Task: estimate the rev-vdW-DF2//r²SCAN+rVV10 result for the reaction Mo(CO)6 → Mo(CO)5* + CO* on H-terminated Co(0001) with one H atom in every fcc hollow (simulation cell cross-section 0.84 nm²) (remark: r2SCAN+rVV10 missed its lab check on barriers).
Answer: activation barrier (from the adsorbed state) 1.30 eV and transition-state energy (relative to the separated reactants) 0.95 eV

Q: What does r²SCAN+rVV10 give for the reaction Cl* + Si3H8 → H* + SiH(SiH3)2Cl on dimerized Si(100)-(2×1) surface saturated with one Cl atom per dimer atom (simulation cell cross-section 1.18 nm²) (remark: this method missed its lab check on barriers)?
A: The activation barrier (from the adsorbed state) is 1.64 eV and the transition-state energy (relative to the separated reactants) is 1.33 eV.

Q: What does HSE06-D3(BJ)//r²SCAN+rVV10 give for the reaction Ru(dmbd)(CO)2* + H2 → Ru(dmbd)(CO)2(H2) (which leaves the surface) on a-HfO2 substrate with 6.7 OH per nm² after the Ru(DMBD)(CO)3 precursor has reacted to give surface-bound Ru(DMBD)(CO)2 and free CO (simulation cell cross-section 1.19 nm²) (remark: not checked against measurements; one patch of a glass that a learned potential made; the precursor's own reaction is doubtful)?
A: The activation barrier (from the adsorbed state) is 0.68 eV, the transition-state energy (relative to the separated reactants) is 0.55 eV, the reaction energy (from the separated reactants to the adsorbed products) is -0.05 eV and the desorption energy of the gaseous product is 0.97 eV.

Task: estimate the optB88-vdW//r²SCAN+rVV10 result for the reaction C4H12NOSi* + H* → C4H13NOSi at a full inhibitor layer of bis(dimethylamino)dimethylsilane (bound by SiMe2(NMe2)2 + H* → SiC4H12N* + C2H7N; 2.0 per nm²) on a-MoO3 surface (4.1 OH nm⁻²) representing the native oxide of molybdenum (simulation cell cross-section 1.46 nm²) (remark: r2SCAN+rVV10 missed its lab check on layers' densities and losses; one patch of a glass that a learned potential made).
Answer: activation barrier 1.60 eV and reaction energy (to the separated products) 2.20 eV

Task: estimate the optB88-vdW//r²SCAN+rVV10 result for the reaction Ru(acac)2(CO)2 → C12H13O6Ru* + H* (by C-H scission, with the H going to the surface's N; Ru(acac)2(CO)2 = bis(acetylacetonato)dicarbonylruthenium) on clean TiN(100) surface (simulation cell cross-section 1.78 nm²) (remark: r2SCAN+rVV10 missed its lab check on barriers; the adsorbed molecule has a nearly broken bond).
Answer: activation barrier (from the adsorbed state) 1.50 eV

Q: What does rev-vdW-DF2//r²SCAN+rVV10 give for the reaction Ru(cymene)(chd·H)* + H2 → Ru(chd·H)(H2)* + cymene (with further changes of bonds) on amorphous SiO2 with 4.1 OH·nm⁻² following the surface reaction O-H* + Ru(cymene)(chd) → O-Ru(cymene)(chd·H)* (simulation cell cross-section 1.45 nm²) (remark: not checked against measurements; a lower path may exist; one patch of a glass that a learned potential made; the precursor's own reaction is doubtful; the saddle covers only part of the step; the slab has a lower form)?
A: The activation barrier (from the adsorbed state) is 1.35 eV and the transition-state energy (relative to the separated reactants) is 1.21 eV.

Q: What does optB88-vdW//r²SCAN+rVV10 give for the reaction MoCp2H2 → MoH(C5H5)2* + H* (MoCp2H2 = bis(cyclopentadienyl)dihydridomolybdenum) on amorphous Ta2O5 with 4.7 OH per nm² (1.27 nm² cell) (remark: r2SCAN+rVV10 missed its lab check on barriers; one patch of a glass that a learned potential made; the slab has a lower form)?
A: The activation barrier (from the adsorbed state) is 1.78 eV and the transition-state energy (relative to the separated reactants) is 0.33 eV.

Q: What does r²SCAN+rVV10 give for the reaction O-H* + HfCp(NMe2)3 → O-Hf(C5H5)(NMe2)2* + HNMe2 (HfCp(NMe2)3 = (cyclopentadienyl)tris(dimethylamido)hafnium) on a-InGaZnO4 (6.9 OH/nm²) (simulation cell cross-section 1.16 nm²) (remark: this method missed its lab check on barriers; a lower path may exist; one patch of a glass that a learned potential made; the slab has a lower form)?
A: The activation barrier (from the adsorbed state) is 1.14 eV and the transition-state energy (relative to the separated reactants) is -1.39 eV.

Q: What does r²SCAN+rVV10 give for the reaction [C4H9S]* + MoCl5 → Cl* + [C4H9S]MoCl4 at a full inhibitor layer of butanethiol (bound by BuSH → C4H9S* + ½ H2; 5.3 per nm²) on (2×1)-O/W(110) with 1/2 ML of O at 3-fold sites (simulation cell cross-section 1.70 nm²) (remark: not checked against measurements; a higher saddle may lie on the way; an inhibitor lifts off the surface, over an unknown barrier; from a constrained structure, not a true saddle; the adsorbed precursor is ionized, so this holds only at about one per cell)?
A: The activation barrier (from the adsorbed state) is 1.53 eV.

Task: estimate the optB88-vdW//r²SCAN+rVV10 result for the reaction Mo(NMe2)3* + H2 → MoH(NMe2)2* + HNMe2 on a-TiO2 (4.1 OH/nm²) after the reaction O-H* + Mo(NMe2)4 → O-Mo(NMe2)3* + HNMe2 (simulation cell cross-section 1.46 nm²) (remark: not checked against measurements; a lower path may exist; one patch of a glass that a learned potential made; the precursor's own reaction is doubtful).
Answer: activation barrier (from the adsorbed state) 0.88 eV and transition-state energy (relative to the separated reactants) 0.81 eV

Task: estimate the r²SCAN+rVV10 result for the reaction HfCl4 → HfCl4* (between the inhibitors) at a full inhibitor layer of ethanol (bound by EtOH → C2H5O* + ½ H2; 5.7 per nm²) on bare (0001) face of ruthenium (simulation cell cross-section 1.57 nm²) (remark: not checked against measurements; the inhibitors move aside, over an unknown barrier; the top may be a constrained point on the way into the layer).
Answer: activation barrier (from the adsorbed state) 0.20 eV

Task: estimate the rev-vdW-DF2//r²SCAN+rVV10 result for the reaction Ru(tmm)(CO)3 → Ru(tmm)(CO)2* + CO* (Ru(tmm)(CO)3 = tricarbonyl(trimethylenemethane)ruthenium) on bare (110) face of copper (simulation cell cross-section 1.08 nm²) (remark: r2SCAN+rVV10 missed its lab check on barriers; a higher saddle may lie on the way; the adsorbed molecule has a nearly broken bond).
Answer: activation barrier (from the adsorbed state) 0.86 eV

Q: What does HSE06-D3(BJ)//r²SCAN+rVV10 give for the reaction Ru(cymene)(chd·H)* + H2 → RuH(cymene)* + chd·H2 on β-Si3N4(0001) with 6.0 OH and 6.0 NH per nm², carrying the product of O-H* + Ru(cymene)(chd) → O-Ru(cymene)(chd·H)* (simulation cell cross-section 1.50 nm²) (remark: not checked against measurements; a lower path may exist; the saddle may be that of another motion; the slab has a lower form)?
A: The activation barrier (from the adsorbed state) is 0.56 eV and the transition-state energy (relative to the separated reactants) is 0.45 eV.

Q: What does optB88-vdW//r²SCAN+rVV10 give for the reaction Si2H6 → SiH2(SiH3)* + H* (with one of the surface's OH pulled off it and onto the Si, so that the unit has no bond to the surface) on a-Al2O3 (7.2 OH/nm²) (simulation cell cross-section 1.11 nm²) (remark: r2SCAN+rVV10 missed its lab check on barriers; a lower path may exist; includes a surface proton's move; one patch of a glass that a learned potential made; the saddle may be that of another motion; the slab has a lower form)?
A: The activation barrier (from the adsorbed state) is 1.52 eV.

Task: estimate the rev-vdW-DF2//r²SCAN+rVV10 result for the reaction Ru(EtCp)2 → C14H17Ru* + H* (by C-H scission; Ru(EtCp)2 = bis(ethylcyclopentadienyl)ruthenium) on bare Ir(111) (1.02 nm² cell) (remark: r2SCAN+rVV10 missed its lab check on barriers; a higher saddle may lie on the way; crowded by its periodic images; the adsorbed molecule has a nearly broken bond).
Answer: activation barrier (from the adsorbed state) 0.92 eV

Task: estimate the optB88-vdW//r²SCAN+rVV10 result for the reaction Mo(cht)(CO)3 → Mo(cht)(CO)2* + CO (Mo(cht)(CO)3 = tricarbonyl(cycloheptatriene)molybdenum) on wurtzite-structure (B4) CoO(0001) with 5.7 bridging OH per nm², standing in for the native oxide of cobalt (simulation cell cross-section 1.40 nm²) (remark: r2SCAN+rVV10 missed its lab check on barriers; an approximate top, which may be no true saddle; includes a rearrangement of the surface; the adsorbed molecule has a nearly broken bond; the saddle may be that of another motion; this method nearly closes the oxide's gap).
Answer: activation barrier (from the adsorbed state) 0.76 eV

Task: estimate the rev-vdW-DF2//r²SCAN+rVV10 result for the reaction C6H6N* + H* → aniline at a full inhibitor layer of aniline (bound by aniline + OH* → C6H6N* + H2O; 3.3 per nm²) on La2O3(0001) (hexagonal, hydroxylated, 10.0 OH/nm²) (simulation cell cross-section 1.20 nm²) (remark: r2SCAN+rVV10 missed its lab check on layers' densities and losses; the slab has a lower form; the surface has many forms, and lower ones may exist).
Answer: activation barrier 0.69 eV and reaction energy (to the adsorbed products) 0.36 eV

Task: estimate the HSE06-D3(BJ)//r²SCAN+rVV10 result for the reaction Ru(EtCp)* + H2 → RuH(EtCp)* + H* (with that H on an atom that held the fragment) on AlN(0001), with NH2 on three in four of the top Al atoms and NH3 on the rest, carrying the product of N-H* + Ru(EtCp)(NC4H4) → N-Ru(EtCp)* + pyrrole (simulation cell cross-section 1.00 nm²) (remark: not checked against measurements; the polar slab has an unscreened field; the precursor's own reaction is doubtful).
Answer: activation barrier (from the adsorbed state) 0.91 eV, transition-state energy (relative to the separated reactants) 0.81 eV and reaction energy (from the separated reactants to the adsorbed products) -0.26 eV

Task: estimate the optB88-vdW//r²SCAN+rVV10 result for the reaction BuSH → SBu* + H* (by S-H scission, with the H going to the surface's N; BuSH = butanethiol) on distorted bare cubic TaN(100) surface (simulation cell cross-section 1.54 nm²) (remark: r2SCAN+rVV10 missed its lab check on barriers; a structure isn't fully relaxed; its electronic state is in doubt; the ideal slab's distortion is peculiar to this cell).
Answer: activation barrier (from the adsorbed state) 0.43 eV and transition-state energy (relative to the separated reactants) -0.89 eV

Q: What does HSE06-D3(BJ)//r²SCAN+rVV10 give for the reaction Ru(C6H6)(chd·H)* + H2 → RuH(C6H6)* + chd·H2 on amorphous WO3 with 4.1 OH per nm² (a model of tungsten's native oxide), carrying the product of O-H* + Ru(C6H6)(chd) → O-Ru(C6H6)(chd·H)* (1.46 nm² cell) (remark: not checked against measurements; a lower path may exist; one patch of a glass that a learned potential made)?
A: The activation barrier (from the adsorbed state) is 0.50 eV and the transition-state energy (relative to the separated reactants) is 0.39 eV.

Q: What does r²SCAN+rVV10 give for the reaction C4H9S* → C4H9* + S* at a full inhibitor layer of butanethiol (bound by BuSH + OH* → C4H9S* + H2O; 3.8 per nm²) on amorphous RuO2 film on Ru(0001) bearing 3.8 OH/nm² (model of the native oxide on Ru) (simulation cell cross-section 1.57 nm²) (remark: this method missed its lab check on layers' densities and losses; its electronic state is in doubt; one patch of a glass that a learned potential made)?
A: The activation barrier is 1.75 eV.

Task: estimate the rev-vdW-DF2//r²SCAN+rVV10 result for the reaction Si-H* + HfCp(NMe2)3 → Si-Hf(C5H5)(NMe2)2* + HNMe2 (HfCp(NMe2)3 = (cyclopentadienyl)tris(dimethylamido)hafnium) on 4H-SiC(0001) slab with every top-layer silicon atom terminated by one hydrogen atom (simulation cell cross-section 0.98 nm²) (remark: r2SCAN+rVV10 missed its lab check on barriers; from a constrained structure, not a true saddle; on the hexagonally stacked one of this polytype's two terraces).
Answer: activation barrier (from the adsorbed state) 1.74 eV and transition-state energy (relative to the separated reactants) 1.16 eV

Q: What does optB88-vdW//r²SCAN+rVV10 give for the reaction Ru(acac)2(CO)2 → Ru(acac)2(CO)* + CO* (Ru(acac)2(CO)2 = bis(acetylacetonato)dicarbonylruthenium) on bare (111) face of platinum (simulation cell cross-section 1.67 nm²) (remark: r2SCAN+rVV10 missed its lab check on barriers; the adsorbed molecule has a nearly broken bond)?
A: The activation barrier (from the adsorbed state) is 0.87 eV.

Task: estimate the HSE06-D3(BJ)//r²SCAN+rVV10 result for the reaction Si-H* + GeCl4 → Si-GeCl3* + HCl on H-terminated Si0.5Ge0.5(100)-(2×1) (one H per dimer atom) (simulation cell cross-section 1.22 nm²) (remark: r2SCAN+rVV10 missed its lab check on barriers; one random arrangement of the alloy; other bonds change too).
Answer: activation barrier (from the adsorbed state) 1.60 eV and transition-state energy (relative to the separated reactants) 1.08 eV